{"compound": "Pd₅Zn₆", "space_group": "C2/m, no. 12", "system": "(110) slab, film 10.5 angstroms in thickness", "method": "HISS", "calculated E_gap [eV]": 0.00}
{"compound": "BaBr₃I₃Pb₂", "space_group": "P6̄, no. 174", "method": "r²SCAN", "E_f [eV per atom]": -1.49}
{"compound": "Ag₂O₆TeZn₂", "space_group": "C2/m, no. 12", "method": "mBEEF", "hole conductivity effective mass (directional harmonic mean) [m_e]": 1.798}
{"compound": "Sc₆Se₅Si", "space_group": "C2/m, no. 12", "method": "GGA-PBEsol", "volume per atom [Å³ per atom]": 19.7}
{"compound": "In₃Se₄", "space_group": "R3̄m, no. 166", "system": "freestanding sheet, number of layers: 2", "method": "r²SCAN-L", "DOS within ~0.2 eV of E_F [states/eV per atom]": 0.171}
{"compound": "MoN", "space_group": "P3m1, no. 156", "system": "vanadium-on-Mo substitution, site fraction 1/18", "method": "HSE", "remark": "doubtful: the cell isn't fully relaxed", "DOS within ~0.4 eV of E_F [states/eV per atom]": 0.439}
{"compound": "β-Nb2C", "space_group": "P-31m", "system": "Mn substituting for Nb, 1 in 18", "method": "r²SCAN", "ΔE_sub [eV]": 1.37}
{"compound": "RbNaTeBr6", "space_group": "P312", "system": "neutral Rb interstitial, 27-atom cell", "method": "LAK", "M_tot per cell [μ_B]": 1, "largest on-site spin moment [μ_B]": 0.148}